DFT results

formula  symmetry  case  theory  remark  result
ordered MoP1.5As0.5(0 1 0)  Cm  9.4 Å thick layer  hybrid DFT (HSE06)  -  average DOS within approximately ±0.2 eV of the Fermi level 0.438 states/eV per atom
LaScNi2Ga2  P-3m1  -  r²SCAN+rVV10  -  average DOS within approximately ±0.2 eV of the Fermi level 0.807 states/eV per atom
AlB2-type ScB2  P6/mmm  (10-11) surface, 17.1 Å film  DFT-PBEsol  -  average DOS within approximately ±0.2 eV of the Fermi level 0.319 states/eV per atom
YbAgBi(11-20)  P6_3mc  9.6 Å thick layer  DFT-PBEsol  doubtful: the average over energy may be far from the value at the Fermi level itself, and can even change the other way  average DOS within approximately ±0.2 eV of the Fermi level 1.865 states/eV per atom
NbMo  P4/nmm  (100) surface, 4.5 Å film  DFT-PBEsol  -  average DOS within approximately ±0.2 eV of the Fermi level 1.102 states/eV per atom
Ti3InN  C2/m  -  WC  -  average DOS within approximately ±0.2 eV of the Fermi level 0.678 states/eV per atom
V5Pd  C2/m  (010) surface, 9.1 Å film  hybrid DFT (HSE06)  -  average DOS within approximately ±0.2 eV of the Fermi level 0.751 states/eV per atom
HfTaSi  -  (001) film, about 7 Å thick (on the ordered crystal's own axes), with Ti for the outermost Hf  DFT (r2SCAN)  -  average DOS within approximately ±0.2 eV of the Fermi level 0.682 states/eV per atom
IrCo2Al  -  (110) film, about 7 Å thick, with Ga for the outermost Al  hybrid DFT (HSE06)  -  average DOS within approximately ±0.2 eV of the Fermi level 0.309 states/eV per atom; near-EF spin polarization 10.94 %; largest atomic spin magnetic moment 1.887 μ_B
Sc5Ru4Au  P4/mmm  (101) surface, 9.4 Å film  r²SCAN+SOC  -  average DOS within approximately ±0.2 eV of the Fermi level 0.703 states/eV per atom
LaRhGa3  I4mm  -  r²SCAN+SOC  -  average DOS within approximately ±0.2 eV of the Fermi level 0.560 states/eV per atom
Sr2Cu3O5(1 0 0)  Cmmm  7.8 Å thick layer  r²SCAN+D3(BJ)  -  average DOS within approximately ±0.2 eV of the Fermi level 0.722 states/eV per atom
CeHg3(0001)  P6_3/mmc  7.4 Å thick layer  DFT-PBEsol  -  average DOS within approximately ±0.2 eV of the Fermi level 2.840 states/eV per atom; near-EF spin polarization 70.10 %; largest atomic spin magnetic moment 1.033 μ_B
MgTi2Pt2(1 0 0)  P4/mbm  11.3 Å thick layer  HSE12s  -  average DOS within approximately ±0.2 eV of the Fermi level 0.517 states/eV per atom
Fe3Co2Ni3(1 1 0)  P4mm  6.9 Å thick layer  DFT-PBEsol  -  average DOS within approximately ±0.2 eV of the Fermi level 1.105 states/eV per atom; near-EF spin polarization -65.76 %; largest atomic spin magnetic moment 2.965 μ_B
Pd3In(3 1 1)  Pm-3m  4.8 Å thick layer  vdW-DF-C09  -  average DOS within approximately ±0.2 eV of the Fermi level 0.619 states/eV per atom